Computed values

Q: What does QSGW give for SrCa2SSe2 (space group Immm) (-2.4% biaxial strain in the (001) plane)?
A: The theoretical smallest direct gap is 4.633 eV.

Q: What does r²SCAN-L give for AgCu2Ir3Sc6 (space group Immm, no. 71)?
A: The volume is 17.3 Å³ per atom.